Computed values

compound	space group	case	measured	method	result
Ta₂ScLaO₈	Cm	-	-	MACE-MPA-0+D3(BJ) (machine-learned potential)	lowest zone-center optical phonon frequency (negative if imaginary) 66.04 cm-1
KAgO2	Cmcm	-	-	DFT-PBEsol	lowest zone-center optical phonon frequency (negative if imaginary) 83.31 cm-1; ⟨ε_∞⟩ 4.027; direction-averaged n(0) 2.007
wurtzite lithium chloride	-	[0001], [11-20] shear strain component = +4.5%	unstrained LiCl (Fm-3m): electronic permittivity = 2.79 (square of refractive index); unstrained LiCl (NaCl type, Fm-3m): refractive index = 1.662 (at 589 nm, 291 K)	DFT-PBEsol	lowest zone-center optical phonon frequency (negative if imaginary) 72.75 cm-1; ⟨ε_∞⟩ 2.541; direction-averaged n(0) 1.594
ReMoS₄	-	2D sheet	-	DFT-r2SCAN	lowest zone-center optical phonon frequency (negative if imaginary) 116.1 cm-1
AgAl	R-3m	fixed AlCu cell	-	SevenNet-0 (machine-learned potential)	lowest zone-center optical phonon frequency (negative if imaginary) 179.1 cm-1
HgSiNP	P3m1	[11-20] axis strained uniaxially by +1.5%	-	DFT-PBE	lowest zone-center optical phonon frequency (negative if imaginary) 61.65 cm-1
dicopper oxide (Cu₂O)	Pn-3m	-	-	PET-OMat-S (machine-learned potential)	lowest zone-center optical phonon frequency (negative if imaginary) 43.54 cm-1
KYCr2O6	P-6m2	-	-	MACE-MPA-0 (machine-learned potential)	lowest zone-center optical phonon frequency (negative if imaginary) -246.0 cm-1
CdZnSeTe	R3m	-0.8% biaxial strain in the (0001) plane	-	DFT-PBE	lowest zone-center optical phonon frequency (negative if imaginary) 38.96 cm-1
Pb₃NBi	Pm-3m	-	-	PET-OMAD-S (machine-learned potential)	lowest zone-center optical phonon frequency (negative if imaginary) -156.8 cm-1
WVN	P4/nmm	-	-	PET-OMAD-S (machine-learned potential)	lowest zone-center optical phonon frequency (negative if imaginary) 113.2 cm-1
Ta2V2GeSi7	Imm2	-	-	PET-OMat-S (machine-learned potential)	lowest zone-center optical phonon frequency (negative if imaginary) 120.5 cm-1
2H-CuInO2	P63/mmc	-	-	r2SCAN+D3(BJ)	lowest zone-center optical phonon frequency (negative if imaginary) 35.95 cm-1
MgBa₂S₃	P-6	-	-	SevenNet-0 (machine-learned potential)	lowest zone-center optical phonon frequency (negative if imaginary) 62.25 cm-1
wurtzite boron monophosphide	-	-1% biaxial strain parallel to (0001)	unstrained BP (F-43m): electronic permittivity = 7.8 (300 K)	DFT-PBE	lowest zone-center optical phonon frequency (negative if imaginary) 216.6 cm-1; ⟨ε_∞⟩ 9.116
cubic strontium titanium oxide	Pm-3m	-	-	vdW-DF	lowest zone-center optical phonon frequency (negative if imaginary) -172.3 cm-1